Q: What does BEEF-vdW give for a neutral Pd vacancy (site 1 of 5) in Mn3Pd12Sb [P4/mmm] (32-atom cell, from the pure elements) (remark: doubtful: it includes the strain energy of another functional's geometry)?
A: The formation energy is 0.98 eV.

Task: estimate the LDA result for a neutral aluminum antisite on the rhodium site (site 1 of 2) in cubic Al₁₆Rh₇Ti₆ [#225] (vs. pure elements, 29 atoms/cell) (remark: doubtful: it includes the strain energy of another functional's geometry).
Answer: formation energy 2.79 eV

Q: What does r2SCAN+SOC give for a neutral nickel vacancy (site 2 of 3) in hexagonal Ni₇Ta [#187] (24-atom supercell, Ta-rich conditions) (remark: doubtful: it includes the strain energy of another functional's geometry)?
A: The formation energy is 1.41 eV.

Task: estimate the HSE06 result for a neutral indium vacancy (4-fold site) in trigonal AlIn₂N₂As [#156] (vs. pure elements, 24 atoms/cell) (remark: doubtful: it includes the strain energy of another functional's geometry).
Answer: formation energy 5.91 eV

Task: estimate the PBEsol result for a neutral As-on-Ga antisite (site 3 of 6) in Ga6AlAs6Sb [R3m] (42-atom cell, from the pure elements).
Answer: formation energy 1.97 eV

Q: What does HSE06 give for a neutral Al-on-Na antisite in NaAlH4 [I41/a] (60-atom cell, from the pure elements) (remark: doubtful: it includes the strain energy of another functional's geometry)?
A: The formation energy is 3.02 eV.

Q: What does PBEsol give for a neutral copper vacancy in tetragonal AlCuTi [#107] (vs. pure elements, 27 atoms/cell)?
A: The formation energy is 1.22 eV.

Q: What does r2SCAN give for a neutral zinc antisite on the tellurium site (site 5 of 5) in monoclinic Zn₆SeTe₅ [#6] (vs. pure elements, 24 atoms/cell)?
A: The formation energy is 3.59 eV.

Q: What does PET-MAD-S 1.6 (machine-learned potential) give for a neutral P interstitial in TaNbMo5P7 [P3m1] (42-atom cell, from the pure elements)?
A: The formation energy is 4.11 eV.

Q: What does AM05 give for a neutral oxygen vacancy (site 1 of 2) in tetragonal SnBaO₃ [#123] ((001) biaxial strain ε = -3%, 30-atom cell, relative to the pure elements)?
A: The formation energy is 3.19 eV.

Task: estimate the rVV10 result for neutral lithium in an interstitial position in monoclinic Ge₃As₂P [#12] (vs. pure elements, 36 atoms/cell).
Answer: formation energy -0.51 eV

Task: estimate the HSE06 result for a neutral germanium vacancy in tetragonal MoWGeSi₃ [#123] (vs. pure elements, 48 atoms/cell) (remark: doubtful: it includes the strain energy of another functional's geometry).
Answer: formation energy 2.77 eV

Task: estimate the optB88-vdW result for a neutral lead antisite on the sulfur site (site 4 of 4) in monoclinic SnPbS₂ [#12] (vs. pure elements, 48 atoms/cell) (remark: doubtful: it includes the strain energy of another functional's geometry).
Answer: formation energy 3.28 eV

Q: What does PBEsol give for a neutral lanthanum antisite on the palladium site (site 3 of 4) in tetragonal Pd₉Hf₂La [#123] (vs. pure elements, 24 atoms/cell)?
A: The formation energy is 4.37 eV.

Task: estimate the HSE06 result for a neutral Se interstitial in Cd8Se7Te [Pm] (32-atom cell, from the pure elements).
Answer: formation energy 1.45 eV

Q: What does HSE06 give for a neutral Si vacancy in CoAlSi [F-43m] (24-atom cell, from the pure elements) (remark: doubtful: it includes the strain energy of another functional's geometry)?
A: The formation energy is 3.13 eV.

Q: What does r2SCAN give for a neutral potassium vacancy (site 1 of 2) in monoclinic HfPbK₂Se₄ [#10] (vs. pure elements, 32 atoms/cell)?
A: The formation energy is 2.45 eV.

Q: What does MACE-MPA-0 (machine-learned potential) give for a neutral bismuth vacancy in tetragonal BiSn₂Ga₂ [#139] (vs. pure elements, 25 atoms/cell)?
A: The formation energy is 0.30 eV.

Task: estimate the PET-OMat-S (machine-learned potential) result for a neutral Sb-on-As antisite (site 1 of 2) in Ga6PAs2Sb3 [P3m1] (36-atom cell, from the pure elements).
Answer: formation energy 0.33 eV

Q: What does LDA give for a neutral oxygen vacancy (4-fold site) in rhombohedral HfLi₂TeO₆ [#146] (vs. pure elements, 70 atoms/cell) (remark: doubtful: it includes the strain energy of another functional's geometry)?
A: The formation energy is 3.36 eV.

Task: estimate the r2SCAN result for a neutral Pt-on-Si antisite (5-fold site) in La2Pt4GeSi3 [P-4m2] (30-atom cell, from the pure elements).
Answer: formation energy 1.05 eV

Q: What does PBEsol give for a neutral manganese antisite on the silver site in monoclinic MnAgBr₃ [#12] (vs. pure elements, 30 atoms/cell)?
A: The formation energy is 0.96 eV.

Q: What does HSE06 give for neutral hydrogen in an interstitial position in monoclinic ordered PbS₀.₅Se₀.₅ [#8] (vs. pure elements, 36 atoms/cell) (remark: doubtful: it includes the strain energy of another functional's geometry)?
A: The formation energy is 1.21 eV.

Q: What does r2SCAN give for a neutral nickel antisite on the titanium site in tetragonal NiTiBaAs₂ [#119] (vs. pure elements, 25 atoms/cell)?
A: The formation energy is 2.01 eV.